[PBEsol on r2SCAN geometries] amorphous Al2O3 with one added Bi atom, charge state q = -1, electron chemical potential at midgap, average over the cells' most stable sites (remark: not checked against measurements; a learned potential made the glass): E_sol (ref. bulk Bi) = 4.22 eV, insertion energy relative to an isolated Bi atom = 1.32 eV
[optB86b-vdW on r2SCAN geometries] TiAlN2 [I4_1/amd], sodium substituting for titanium (NaTi), ordered alloy (remark: not checked against measurements): solution energy of Na relative to bulk Na and bulk Ti = 2.87 eV
[DFT-r2SCAN] amorphous TiSi with one added Mg atom, relaxed from the largest voids, site-averaged (remark: not checked against measurements; a learned potential made the glass): E_sol (ref. bulk Mg) = 1.09 eV
[DFT-r2SCAN] interstitial Mo atom in organosilicate glass (SiCOH) with CH3:Si = 1:1, charge state q = +1, electron chemical potential at midgap, average over the cells' most stable sites (remark: not checked against measurements; the glass is a bond-switching model): E_sol (ref. bulk Mo) = 4.61 eV, insertion energy relative to an isolated Mo atom = -1.00 eV
[DFT-r2SCAN] amorphous La2O3 with one added K atom, charge state q = +1, electron chemical potential at midgap, average over the cells' most stable sites (remark: not checked against measurements; a learned potential made the glass; the glass settled further in some cells): E_sol (ref. bulk K) = -0.99 eV, insertion energy relative to an isolated K atom = -1.83 eV
[HSE06 on r2SCAN geometries] isolated Ru atom dissolved interstitially in a-C:H (H atomic fraction 36%), charge state q = -1, electron chemical potential at midgap, average over the cells' most stable sites (remark: not checked against measurements; the glass is a bond-switching model; the glass settled further in some cells): insertion energy relative to an isolated Ru atom = -2.09 eV
[PBEsol on rescaled r2SCAN geometries] molybdenum [Im-3m], helium interstitial defect (He_i), He(g) → He at the minimum-energy site, 4 Mo in its coordination shell (remark: not checked against measurements): dissolution energy neglecting zero-point vibrations = 5.18 eV, solution energy including r2SCAN zero-point energy = 5.27 eV
[optB86b-vdW on r2SCAN geometries] HfC [Fm-3m], Cu on C's site, rich limits set by the pure elements or spontaneous vacancies, ignoring other compounds (remark: not checked against measurements): E_sol(Cu), Hf-rich, μ_Cu = E_bulk(Cu) = 1.95 eV, E_sol(Cu), C-rich, μ_Cu = E_bulk(Cu) = 3.37 eV
[RPBE on rescaled r2SCAN geometries] TiSi2 [Fddd], S trapped at a vacancy of Si, S next to 5 Ti and 7 Si, including the vacancy's formation, S taken from S2 gas, removed Si referred to the pure element (remark: not checked against measurements): dissolution energy neglecting zero-point vibrations = -0.41 eV, solution energy including r2SCAN zero-point energy = -0.39 eV
[PBEsol on r2SCAN geometries] amorphous Ru50Ti50 with one added Cu atom, relaxed from the largest voids, site-averaged (remark: not checked against measurements; a learned potential made the glass; the glass settled further at some sites): E_sol (ref. bulk Cu) = 0.24 eV
[optB86b-vdW on r2SCAN geometries] molybdenum disilicide [I4/mmm], gold substituting for silicon (AuSi), element-rich limits at μi = μi(pure element) or where a vacancy formation energy reaches zero, other compounds neglected (remark: not checked against measurements; may not be converged with the cell's size): E_sol(Au), Mo-rich, μ_Au = E_bulk(Au) = 1.86 eV, E_sol(Au), Si-rich, μ_Au = E_bulk(Au) = 2.55 eV
[PBE0-D3(BJ) on r2SCAN+rVV10 geometries] amorphous-phase HfO2, one Kr atom, min.-energy site, 1 cell, d(center–nearest atom) = 1.68 Å in pristine glass, min. contact d(Kr···O) = 2.65 Å (remark: not checked against measurements; a learned potential made the glass; bonds of the glass change): solution energy (relative to the free gas, negative if bound) = 2.25 eV